First-principles data

| Compound | Case | Functional | Remark | Result |
|---|---|---|---|---|
| SiH₃CH₃* → CH₃* + SiH₃* over NiSi(111) terminated by Ni and Si, PF₃ precoverage 2.6 nm⁻² | 1.16 nm² cell | rev-vdW-DF2 | this method missed its lab check on clean surfaces' barriers | E_a from the adsorbed reactant 1.50 eV; E_a,rev (from separately adsorbed products) 2.79 eV; energy of the activated complex relative to the reactant in the gas phase 1.11 eV |
| the reaction Ru(cymene)(chd)* → Ru(cymene)* + chd* on Ru(10-15) precovered with 5.9 NH per nm² | 1.69 nm² cell, chd: 1,3-cyclohexadiene, cymene: p-cymene | RPBE//rev-vdW-DF2 | the layer rearranges into a higher form than its reference, and a lower one may exist; an adsorbate's ring lies on the surface, and has nearly left its metal; an adsorbed state may be short-lived; the search may have missed a lower arrangement of the layer; the reactant is unbound in this method, so this means little; the top lies below the separated reactants or products | E_a from the adsorbed reactant -0.22 eV |
| the reaction SiH(CH3)3* → SiH(CH3)2* + CH3* on Ir(111) precovered with 7.8 Cl per nm² | 1.03 nm² cell | rev-vdW-DF2 | this method missed its lab check on clean surfaces' barriers; the saddle has no imaginary mode on a rigid slab; the layer rearranges into a higher form than its reference, and a lower one may exist; the search may have missed a lower arrangement of the layer; the saddle is mainly another motion than the bond's breaking | E_a from the adsorbed reactant 2.60 eV; energy of the activated complex relative to the reactant in the gas phase 2.29 eV; change in apparent activation energy relative to the clean surface, both measured from the gas phase 1.74 eV |
| reaction Mo(CH2CHCH2)Cp(CO)2* → Mo(CH2CHCH2)(CO)2* + (Cp)* on Mo(321) precovered with 10.8 H per nm² | 1.67 nm² cell | RPBE//rev-vdW-DF2 | an adsorbate's ring lies on the surface, and has nearly left its metal; the barrier may be too high, as the path starts above the reactants' lowest state; the reactant is unbound in this method, so this means little | E_a from the adsorbed reactant 0.29 eV |
| reaction Cu(Cp)* → Cu(cyclo[CCHCHCHCH])* + H* on Al/Cu-terminated θ-CuAl2(101) | - | optB88-vdW//rev-vdW-DF2 | the same calculation in rev-vdW-DF2 missed its lab check | E_a from the adsorbed reactant 1.49 eV |
| the reaction Al(CH3)2F* → Al(CH3)F* + CH3* on Al/Ru-terminated RuAl(110) | - | rev-vdW-DF2 | this method missed its lab check | E_a from the adsorbed reactant 0.01 eV; energy of the activated complex relative to the reactant in the gas phase -1.80 eV |
| the reaction Hf(CH3)2* → Hf(CH3)* + CH3* on Si-terminated HfSi(210) (axes b < c < a) | - | r2SCAN+rVV10//rev-vdW-DF2 | the same calculation in rev-vdW-DF2 missed its lab check | E_a from the adsorbed reactant 1.59 eV |
| reaction (EtCp)* → cyclo[C(CHCH3)CHCHCHCH]* + H* on Co/Si-terminated CoSi2(110) | - | RPBE//rev-vdW-DF2 | - | E_a from the adsorbed reactant 0.58 eV |
| Rh(100): cyclo[CCH(O)CH₂CH₂CCHCHCH₂]* → cyclo[CCH(O)CH₂CH₂CCHCHCH]* + H* | - | rev-vdW-DF2 | this method missed its lab check | E_a from the adsorbed reactant 0.53 eV |
| reaction Si2H6* → 2 SiH3* on Si-terminated tetragonal WSi2(112) precovered with 14.5 Si per nm² | 1.24 nm² cell | r2SCAN+rVV10//rev-vdW-DF2 | the same calculation in rev-vdW-DF2 missed its lab check on clean surfaces' barriers; the surface itself rearranges; the layer rearranges into a lower form than its reference; an adsorbed state may be short-lived; the search may have missed a lower arrangement of the layer | E_a from the adsorbed reactant 1.02 eV |
| elementary step CHNH₂* → CHNH* + H* on D0₂₃-type ZrAl₃(110) with Al termination | - | RPBE//rev-vdW-DF2 | - | E_a from the adsorbed reactant 1.09 eV |
| the reaction Al(CH3)2Cl* → Al(CH3)Cl* + CH3* on Al/Co-terminated CoAl(110) precovered with 6.6 CH3 per nm² | 0.91 nm² cell | optB88-vdW//rev-vdW-DF2 | the same calculation in rev-vdW-DF2 missed its lab check on clean surfaces' barriers; the layer rearranges into a higher form than its reference, and a lower one may exist; an adsorbed state may be short-lived; the barrier may be too high, as the path starts above the reactants' lowest state; the saddle has no imaginary mode on a rigid slab | E_a from the adsorbed reactant 1.02 eV |
| the reaction CoH(PF3)4* → CoH(PF3)3* + PF3* on Co/Si-terminated CoSi(100) precovered with 6.4 Cl per nm² | 1.56 nm² cell | optB88-vdW//rev-vdW-DF2 | the same calculation in rev-vdW-DF2 missed its lab check on clean surfaces' barriers | E_a from the adsorbed reactant 1.20 eV; energy of the activated complex relative to the reactant in the gas phase 0.46 eV |
| CH₂CCHCCH* → CH₂CCHCC* + H* on the Sc/Si-terminated ScSi(010) surface (lattice constants c < a < b) | - | RPBE//rev-vdW-DF2 | - | E_a from the adsorbed reactant 1.51 eV; energy of the activated complex relative to the reactant in the gas phase -0.79 eV |
| reaction CuH* → Cu* + H* on Al/Cu-terminated η2-CuAl(001) (axes b < c < a) | - | r2SCAN+rVV10//rev-vdW-DF2 | the same calculation in rev-vdW-DF2 missed its lab check | E_a from the adsorbed reactant 1.18 eV |
| reaction TiCpCl3* → TiCl3* + (Cp)* on Al-terminated γ-TiAl(110) precovered with 7.3 Cl per nm² | 1.37 nm² cell | RPBE//rev-vdW-DF2 | the surface itself rearranges; may include the slab's own magnetism; the layer rearranges into a lower form than its reference; the program warned about an electronic state; counts from the reactant's rearranged layer; the search may have missed a lower arrangement of the layer; may include a further rebuilding of the surface; the layer is metastable; a lower path may have been missed; only an estimate, as no saddle converged; the reactant is unbound in this method, so this means little | E_a from the adsorbed reactant 2.87 eV |
| Si₂Cl₆* → 2 SiCl₃* on Si-terminated C54 TiSi₂(111) with 3.7 CH₃CH(CH₃)O/nm² preadsorbed | 1.36 nm² cell | optB88-vdW//rev-vdW-DF2 | the same calculation in rev-vdW-DF2 missed its lab check on clean surfaces' barriers; the surface itself rearranges; the barrier may be too high, as the path starts above the reactants' lowest state; the layer rearranges into a higher form than its reference, and a lower one may exist; only an estimate, as no saddle converged | E_a from the adsorbed reactant 1.81 eV |
| *CH₃NCH₂ → *CH₃NCH + *H over Pt(111) | - | rev-vdW-DF2 | this method missed its lab check | E_a from the adsorbed reactant 0.63 eV; energy of the activated complex relative to the reactant in the gas phase -1.00 eV |
| dissociation of Al(CH₃CH(CH₂)CH₃)3* into Al(CH₃CH(CH₂)CH₃)2* and CH₃CH(CH₂)CH₃* on Al-terminated NiAl(100) | - | r2SCAN+rVV10//rev-vdW-DF2 | the same calculation in rev-vdW-DF2 missed its lab check | E_a from the adsorbed reactant 0.07 eV; energy of the activated complex relative to the reactant in the gas phase -1.84 eV |
| the reaction SiH3CH3* → SiH2CH3* + H* on Mo/Si-terminated tetragonal MoSi2(110) | - | r2SCAN+rVV10//rev-vdW-DF2 | the same calculation in rev-vdW-DF2 missed its lab check; an earlier saddle may be higher; the top lies below the separated reactants or products | E_a from the adsorbed reactant 0.02 eV; energy of the activated complex relative to the reactant in the gas phase -1.45 eV |
| reaction Hf(cyclo[C(CH2)CHCHCHCH])(CH3O)(MeCp)(CH3)* → Hf(CH3O)(MeCp)(CH3)* + cyclo[C(CH2)CHCHCHCH]* on Hf/N-terminated HfN(100) | - | RPBE//rev-vdW-DF2 | an adsorbate's ring lies on the surface, and has nearly left its metal; the saddle has no imaginary mode on a rigid slab | E_a from the adsorbed reactant 0.28 eV |